orthorhombic Li2ZnGeO4 (Pmn21) by r2SCANh -> high-frequency relative permittivity 2.99, min ω_opt(Γ) 98 cm⁻¹, maximum phonon frequency ω_max at Γ (with NAC) 819 cm⁻¹
orthorhombic ZnAl2GeN4 (Pmn21) by r2SCANh -> high-frequency relative permittivity 4.61, min ω_opt(Γ) 143 cm⁻¹, maximum phonon frequency ω_max at Γ (with NAC) 885 cm⁻¹
orthorhombic LaLuO3 by r2SCAN -> high-frequency relative permittivity 4.35, min ω_opt(Γ) 75 cm⁻¹, maximum phonon frequency ω_max at Γ (with NAC) 623 cm⁻¹
triclinic CaGeO3 (P-1) by r2SCAN -> high-frequency relative permittivity 3.10, lowest optic-mode frequency ω_opt,min 63 cm⁻¹, maximum phonon frequency ω_max at Γ (with NAC) 859 cm⁻¹, polar coupling factor 1/ε(∞) − 1/ε(0) 0.225
tetragonal NdAsO4 (I41/a) by r2SCAN -> high-frequency relative permittivity 3.70, min ω_opt(Γ) 120 cm⁻¹, maximum phonon frequency ω_max at Γ (with NAC) 890 cm⁻¹, average polar-mode frequency ⟨ω⟩ 189 cm⁻¹
zinc blende BePo by r2SCAN -> high-frequency relative permittivity 8.38, min ω_opt(Γ) 424 cm⁻¹, maximum phonon frequency ω_max at Γ (with NAC) 458 cm⁻¹
orthorhombic MgSiN2 (Pna21) by r2SCAN -> high-frequency relative permittivity 4.07, lowest optic-mode frequency ω_opt,min 223 cm⁻¹, maximum phonon frequency ω_max at Γ (with NAC) 1036 cm⁻¹, polar coupling factor 1/ε(∞) − 1/ε(0) 0.1251
monoclinic BaB2S4 (Cc) by r2SCANh -> high-frequency relative permittivity 4.40, min ω_opt(Γ) 63 cm⁻¹, maximum phonon frequency ω_max at Γ (with NAC) 928 cm⁻¹
tetragonal ordered Mg0.5Cd0.5Ga2S4 (P-4) by r2SCANh -> high-frequency relative permittivity 4.91, min ω_opt(Γ) 69 cm⁻¹, maximum phonon frequency ω_max at Γ (with NAC) 405 cm⁻¹
orthorhombic AlTaO4 (Pbcn) by r2SCAN -> high-frequency relative permittivity 4.49, min ω_opt(Γ) 90 cm⁻¹, maximum phonon frequency ω_max at Γ (with NAC) 870 cm⁻¹
monoclinic Ga2Te3 (Cc) by HSEsol -> high-frequency relative permittivity 9.36, min ω_opt(Γ) 40 cm⁻¹, maximum phonon frequency ω_max at Γ (with NAC) 249 cm⁻¹
KHgI3 (Pna21) by r2SCAN -> high-frequency relative permittivity 4.10
rhombohedral Li5NCl2 (R-3m) by r2SCAN -> high-frequency relative permittivity 3.39, min ω_opt(Γ) 104 cm⁻¹, maximum phonon frequency ω_max at Γ (with NAC) 712 cm⁻¹
monoclinic Hg2WO4 (C2/c) by r2SCANh -> high-frequency relative permittivity 5.29, min ω_opt(Γ) 45 cm⁻¹, maximum phonon frequency ω_max at Γ (with NAC) 939 cm⁻¹
tetragonal Ag2MgGeO4 (I-4) by r2SCAN -> high-frequency relative permittivity 4.13, min ω_opt(Γ) 45 cm⁻¹, maximum phonon frequency ω_max at Γ (with NAC) 786 cm⁻¹, polar coupling factor 1/ε(∞) − 1/ε(0) 0.13932
cubic Ca3CdTe4 (P-43m) by r2SCAN -> high-frequency relative permittivity 4.60
tetragonal HfGeO4 (I41/a) by r2SCAN -> high-frequency relative permittivity 4.34, min ω_opt(Γ) 144 cm⁻¹, maximum phonon frequency ω_max at Γ (with NAC) 830 cm⁻¹, average polar-mode frequency ⟨ω⟩ 250 cm⁻¹, smallest eigenvalue of the total (electronic + ionic) static dielectric tensor 13.9
monoclinic MgMnF5 (C2/c) by HSE06, on the structure from r2SCAN+U -> high-frequency relative permittivity 2.25
FeVSbO6 (P42nm) by HSE06, on the structure from r2SCAN -> high-frequency relative permittivity 5.45
monazite-type SrCrO4 by r2SCANh -> high-frequency relative permittivity 3.27, min ω_opt(Γ) 62 cm⁻¹, maximum phonon frequency ω_max at Γ (with NAC) 1039 cm⁻¹
orthorhombic Cu2CdSiTe2S2 (Fmm2) by HSE06 -> high-frequency relative permittivity 7.34, min ω_opt(Γ) 45 cm⁻¹, maximum phonon frequency ω_max at Γ (with NAC) 486 cm⁻¹
monoclinic AgGaTeS (Cc) by r2SCANh -> high-frequency relative permittivity 7.34, min ω_opt(Γ) 34 cm⁻¹, maximum phonon frequency ω_max at Γ (with NAC) 366 cm⁻¹
rhombohedral MnReF6 (R-3) by HSE06, on the structure from r2SCAN+U -> high-frequency relative permittivity 2.39
monoclinic Ga2AlTe3 (C2/m) by r2SCAN -> high-frequency relative permittivity 7.81
tetragonal KCuZnTe2 (I-4m2) by r2SCAN -> high-frequency relative permittivity 6.67
cubic K3SbS3 (P213) by r2SCAN -> high-frequency relative permittivity 3.70
tetragonal Ag2BeSiSe4 (I-4) by HSE06 -> high-frequency relative permittivity 6.42, min ω_opt(Γ) 33 cm⁻¹, maximum phonon frequency ω_max at Γ (with NAC) 498 cm⁻¹
Sc2V3O8 (C2/m) by HSE06, on the structure from r2SCAN -> high-frequency relative permittivity 7.14
BiCoO(AsO4) (P-1) by HSE06, on the structure from r2SCAN+U -> high-frequency relative permittivity 4.06
Zn2TaN3 (Cmc21) by HSE06 -> high-frequency relative permittivity 5.84, min ω_opt(Γ) 100 cm⁻¹, maximum phonon frequency ω_max at Γ (with NAC) 868 cm⁻¹
trigonal LaZrSbO6 (P312) by r2SCANh -> high-frequency relative permittivity 3.71, min ω_opt(Γ) 99 cm⁻¹, maximum phonon frequency ω_max at Γ (with NAC) 706 cm⁻¹
Al4B6O15 (R3) by r2SCAN -> high-frequency relative permittivity 2.58, lowest optic-mode frequency ω_opt,min 172 cm⁻¹, maximum phonon frequency ω_max at Γ (with NAC) 1499 cm⁻¹, polar coupling factor 1/ε(∞) − 1/ε(0) 0.204